GeSi2 in Imma by r2SCAN0 -> calculated Eg^dir 2.385 eV
Sc-Ni-Ag compound Sc2NiAg in P4/mmm by BEEF-vdW -> mean atomic volume 18.3 Å^3/atom